Task: estimate the r²SCAN result for β-tin.
Answer: D_calc 7.143 g/cm³, mean nearest-neighbor separation 3.041 angstrom, lattice parameter a 5.867 angstrom, c 3.207 angstrom and smallest separation between any tin atom and another atom 3.041 angstrom
Measurements on it find a density of 7.3 g/cm³ (A5, 298 K) and a = 5.831, c = 3.182 Å (white tin, tetragonal).

Task: estimate the GGA-PBEsol result for Ba2SrAl3Ge3H3 (R3, no. 146) (remark: doubtful).
Answer: low-frequency dielectric constant 20.4

Q: What does PET-OMAD-S (machine-learned potential) give for zinc-blende cadmium sulphide (F-43m, no. 216) ((001) biaxial strain, ε = +1.2%)?
A: The E_strain is 0.953 meV/atom and the mean in-plane stress σ_∥ (positive = tensile) is 0.520 GPa.

Q: What does LDA give for InBSb2 (P-4m2, no. 115) (remark: doubtful)?
A: The electronic DOS in a window of about ±0.2 eV centered on the Fermi energy is 0.103 states/eV per atom.

Q: What does GGA-PBEsol give for AlB2-type yttrium diboride (pressurized to 3 GPa)?
A: The lattice parameter a is 3.256 angstrom, the c is 3.800 angstrom, the D_calc is 5.260 g/cm³, the mean nearest-neighbor separation is 2.144 angstrom, the minimum first-shell coordination distance d_min of B is 1.880 angstrom and the longest B bond length in the first coordination shell is 1.880 angstrom.
Experimentally, YB2 (AlB2 type, P6/mmm) at ambient pressure has a = 3.304, c = 3.846 Å and a density of 5.05 g/cm³ (calculated from the unit cell).

Q: What does GGA-PBEsol give for magnesium germanium nitride (R-3m, no. 166) ((0001) biaxial strain, ε = -1.5%)?
A: The electron effective mass is 0.39 m0.

Task: estimate the GGA-PBEsol result for Ga4SbN3 (P-43m).
Answer: G_H 40.60 GPa, VRH-averaged elastic modulus E 109.3 GPa, max. Γ phonon freq. (computed cell) 456.6 cm^-1, ΔE_mix vs. F-43m GaSb and F-43m GaN 512.6 meV/atom, ν (Hill average) 0.346 and empirical Vickers hardness estimate 6.130 GPa

Task: estimate the PET-OMAD-S (machine-learned potential) result for AlBPSb (P3m1, no. 156) (remark: doubtful).
Answer: directionally averaged lattice thermal conductivity κ_L at 300 K 62.67 W m⁻¹ K⁻¹, phonon thermal conductivity κ_ph in the plane normal to c at 300 K 71.55 W m⁻¹ K⁻¹, κ_L,c(300 K) 44.93 W m⁻¹ K⁻¹ and isotopically pure lattice thermal conductivity κ_pure at 300 K, averaged over x, y and z 64.72 W m⁻¹ K⁻¹